Calculated properties

Pt3S2O2 (space group P4232) / SevenNet-l3i5 (machine-learned potential) (remark: doubtful: the cell and its end members may not have kept one structure) / ΔH_mix relative to Pt₃O₄ (Pm3̄n) and Pt₃S₄ (Pm3̄n): 262.9 meV atom⁻¹